Simulation summary

Crystal & Space group & System & Functional & Remark & Result \\
\hline
monoclinic Ni₃Ga₂Sb₂(0 0 1) & C2/m & 5.1 Å thick film & DFT (LDA) & doubtful: it includes the strain energy of another functional's geometry & surface energy 0.73 J/m² \\
CoPtSi2 & P21 & - & DFT-PBE & doubtful: it includes the strain energy of another functional's geometry & formation energy -0.40 eV per atom \\